Calculated properties

PBEsol run on SrCa2Zn2Si2 in R-3m, no. 166 finished: bulk modulus = 40 GPa
SevenNet-0 (machine-learned potential) run on MnFe2Pt4Ni4 in Immm, no. 71 finished: bulk modulus = 177 GPa
PET-OMat-S (machine-learned potential) run on Mg4RhNi in P4/mmm finished: bulk modulus = 61 GPa
MACE-MPA-0 (machine-learned potential) run on InSbO3 in R3m, no. 160 finished: bulk modulus = 64 GPa
HSE06 run on WC-type VN in P-6m2, no. 187 finished: bulk modulus = 385 GPa; vs measured: VN (B1, Fm-3m): bulk modulus = 268 GPa (film on MgO substrate, may not reflect bulk value)
MACE-MPA-0 (machine-learned potential) run on MgCd3Zn2Te5Se in Cm, no. 8 finished: bulk modulus = 38 GPa
HSE06 run on Cu3Nb2O8 in P-1, no. 2 (remark: not the ground state) finished: bulk modulus = 113 GPa
PBEsol run on Sr2MgS3 in P-3m1, no. 164 finished: bulk modulus = 59 GPa
PBEsol run on RhCuAg7 in Imm2 finished: bulk modulus = 135 GPa
PET-OMat-S (machine-learned potential) run on Ca2GaAl2 in C2/m finished: bulk modulus = 43 GPa
SevenNet-0 (machine-learned potential) run on CaYPd4Al2 in P-6m2, no. 187 finished: bulk modulus = 84 GPa
PBEsol run on Nb2Co2GaSb in I-42d, no. 122 finished: bulk modulus = 180 GPa
EAM (force field) run on PdAu2Ag5 in Pbam, no. 55 finished: bulk modulus = 127 GPa
MACE-MPA-0 (machine-learned potential) run on WTi2VO8 in Cmmm, no. 65 (remark: not the ground state) finished: bulk modulus = 187 GPa
MACE-MPA-0 (machine-learned potential) run on Fe6AlGaB in P-6, no. 174 finished: bulk modulus = 162 GPa
HSE06 run on ordered Sc1.5In0.5N in P6_3/mmc, no. 194 finished: bulk modulus = 133 GPa